Calculated properties

The reaction O-SiH2Me* + O3 → O-SiHMe(OOOH)* (oxidant's insertion; following O-H* + SiH3Me → O-SiH2Me* + H2; the grafted Si is bonded to one O of the surface) on silanol-terminated SiO₂(101) in the α-cristobalite structure, αOH = 4.9 OH/nm² (single silanols only) (1.63 nm² cell) was studied in transition-state theory on r2SCAN+rVV10 (remark: not checked against measurements; one determinant describes ozone poorly), where its base-10 logarithm of the per-site rate (s⁻¹, per free site) of barrier crossing from the gas at 1 Torr and 100 °C equals 3.4, its base-10 logarithm of the per-site rate (s⁻¹, per free site) of barrier crossing from the gas at 1 Torr and 200 °C equals 2.9, its base-10 logarithm of the per-site rate (s⁻¹, per free site) of barrier crossing from the gas at 1 Torr and 300 °C equals 2.7, its base-10 logarithm of the per-site rate (s⁻¹, per free site) of barrier crossing from the gas at 1 Torr and 400 °C equals 2.5, its log₁₀ of the first-order rate constant for reaction from the adsorbed state, in s⁻¹, at 100 °C equals 9.1 and its log₁₀ of the first-order rate constant for reaction from the adsorbed state, in s⁻¹, at 200 °C equals 9.5. Within transition-state theory on rev-vdW-DF2//r2SCAN+rVV10, the reaction O-H* + InMe3 → O-InMe2* + CH4 (first ligand exchange) on hydroxylated wurtzite ZnO(10-10), with 3.0 terminal OH, 3.0 bridging OH and 3.0 H2O per nm² (1.34 nm² cell) (remark: r2SCAN+rVV10 missed its lab check on barriers) is found to have a base-10 logarithm of the per-site rate (s⁻¹, per free site) of barrier crossing from the gas at 1 Torr and 100 °C of 3.4, a base-10 logarithm of the per-site rate (s⁻¹, per free site) of barrier crossing from the gas at 1 Torr and 200 °C of 2.7, a base-10 logarithm of the per-site rate (s⁻¹, per free site) of barrier crossing from the gas at 1 Torr and 300 °C of 2.2 and a base-10 logarithm of the per-site rate (s⁻¹, per free site) of barrier crossing from the gas at 1 Torr and 400 °C of 1.9.